Simulation summary

Ir_Ti in a-Ru50Ti50, mean over sites by RPBE on r²SCAN geometries (remark: the same calculation in r2SCAN missed its lab check; a learned potential made the glass; only 1 site gave a value; sites were chosen for an easy hop of the host's atom) => relative activation energy for vacancy hopping vs Ti (barrier difference less binding) 0.39 eV
potassium in place of an titanium atom in amorphous Ti42C17N41, averaged over sites by DFT-r2SCAN (remark: not checked against measurements; a learned potential made the glass; some hops differ from the host atom's; only 1 site gave a value; sites were chosen for an easy hop of the host's atom) => relative activation energy for vacancy hopping vs Ti (barrier difference less binding) -0.95 eV
Cu_Ti in a-Ti42Si8N50, mean over sites by PBEsol on r²SCAN geometries (remark: not checked against measurements; a learned potential made the glass; other atoms move most in some hops; some hops end in hardly any well; some hops differ from the host atom's; sites were chosen for an easy hop of the host's atom) => relative activation energy for vacancy hopping vs Ti (barrier difference less binding) -0.81 eV
Y_Ti in a-Ti42C17N41, mean over sites by DFT-r2SCAN (remark: not checked against measurements; a learned potential made the glass; some hops differ from the host atom's; some hops end in hardly any well; sites were chosen for an easy hop of the host's atom) => relative activation energy for vacancy hopping vs Ti (barrier difference less binding) -1.67 eV